| Compound | Symmetry | experiment | Theory | Longitudinal wave velocity vl [km/s] | Transverse sound velocity [km/s] | Characteristic Debye temperature Θ [K] |
|---|---|---|---|---|---|---|
| MgCu2 | Fd-3m | Debye temperature = 336 K (C15, from elastic constants) | vdW-DF3-opt2 | 4.98 | 2.54 | 348 |